Li10BaLa4Al4SiO20 [Cm], (10-1) surface; r2SCAN; surface energy: 1.2 J/m2
Ru2Sc2Tm3(111) [C2/c, No. 15]; r2SCAN; surface energy: 1.1 J/m2
As3Be4Ga4SbTe4(201) [P2221, No. 17]; r²SCAN+rVV10; surface energy: 0.7 J/m2
HgLa2O2Te2(001) [P42/nmc, No. 137]; r2SCAN; surface energy: 0.4 J/m2
AlBeCrO4(101) [P4122, No. 91]; r2SCAN (remark: may be polar); surface energy: 2.1 J/m2
PtS4Ti(210) [P4122, No. 91]; r²SCAN+rVV10; surface energy: 0.8 J/m2
CsThCuPo3 [Pnma], (201) surface; r²SCAN+rVV10; surface energy: 0.3 J/m2
BaLaMgO6Sb(11-1) [Pc, No. 7]; r2SCAN; surface energy: 1.3 J/m2
Hf2RuW3(10-11) [R-3m, No. 166]; r2SCAN; surface energy: 3.1 J/m2
Cu2MgZr2(100) [P4/mbm, No. 127]; r2SCAN; surface energy: 1.8 J/m2
MoS24Sc23Se23Te(010) [P1, No. 1]; r2SCAN; surface energy: 0.3 J/m2
AgGeInS4(100) [I-4, No. 82]; r2SCAN; surface energy: 0.6 J/m2
Cu8OsSe12Si3(13-3) [P1, No. 1]; r2SCAN (remark: may be polar); surface energy: 0.4 J/m2
HgVO3 [P-1], (01-1) surface; r²SCAN+rVV10; surface energy: 0.3 J/m2
Li4O32Sb11Ta(101) [Fmmm, No. 69]; r2SCAN; surface energy: 0.9 J/m2
Ba3HgMn4O32S8(101) [P1, No. 1]; r²SCAN+U; surface energy: 0.4 J/m2
Be23PbTe32Zn8(101) [P-42m, No. 111]; r2SCAN; surface energy: 0.3 J/m2
MgMoNaO6Y(100) [Pc, No. 7]; r2SCAN; surface energy: 1.2 J/m2
AsBr2La8LuS8SbSc7Se12(1-10) [P1, No. 1]; r2SCAN; surface energy: 0.6 J/m2
AgBeGaO3(10-14) [R3m, No. 160]; r2SCAN; surface energy: 1.2 J/m2
CdSnSr(11-21) [P-62m, No. 189]; r2SCAN; surface energy: 0.7 J/m2
Ge2O6Ti(010) [Pbcn, No. 60]; r2SCAN; surface energy: 1.3 J/m2
pyrochlore Ca2O7Ru2(211); r²SCAN+rVV10 (remark: may be polar); surface energy: 1.7 J/m2
AcAl9Co2(10-10) [P6/mmm, No. 191], spin-unpolarized; r2SCAN; surface energy: 1.4 J/m2
CN2Ti3(001) [I4/mmm, No. 139]; r2SCAN; surface energy: 1.3 J/m2
AlCa2FO4Sr(100) [I4/mcm, No. 140]; r2SCAN; surface energy: 1.3 J/m2
BaSe4Ta2(110) [Pbcm, No. 57]; r2SCAN; surface energy: 0.6 J/m2
Hf6MnOs5(112) [Immm, No. 71], spin-unpolarized; r2SCAN; surface energy: 3.0 J/m2
copper monotelluride (CuTe) [R-3m, No. 166], (0001) surface; r²SCAN+D4; surface energy: 0.0 J/m2
As9Cs5Cu15O40Rb10Sb(010) [Cm, No. 8]; r2SCAN; surface energy: 0.4 J/m2
Ni5Sn4Zr4(221) [P-43m, No. 215]; r2SCAN; surface energy: 1.9 J/m2
GeNi6P2(10-12) [P-62c, No. 190], spin-unpolarized; LDA; surface energy: 1.6 J/m2